Simulation summary

Formula & Symmetry & Method & Density of states N(E) averaged over approximately E_F ± 0.2 eV [states/eV per atom] \\
\hline
W2CoAl3 & R-3m, rhombohedral & DFT (PBEsol) & 0.305 \\